Simulation summary

B-niobium pentoxide in No. 15, Co(i) by r²SCAN with HSE06 band edges (remark: a lower state may be missing; such peaks were too low in GaN) => PL peak position for radiative electron capture by the +4 charge state 2.26 eV
periodic anatase TiO2/SiO2 (001) heterostructure, repeat unit of 5 then 1 cation planes, zero applied stress, space group I-4m2, ideal anatase parent-cell axes, a ≤ b by r²SCAN+rVV10 (remark: this method missed its lab check; functionals give different space groups) => soft-mode wavenumber along a 269 cm⁻¹, soft-mode wavenumber along b 269 cm⁻¹, soft-mode frequency along the c axis 396 cm⁻¹, soft-mode fraction of the ionic dielectric tensor component ε_ion,aa 0.39, fractional soft-mode contribution to ε_ion along b 0.39, c-axis soft-mode contribution normalized to the c-axis ionic dielectric constant 0.90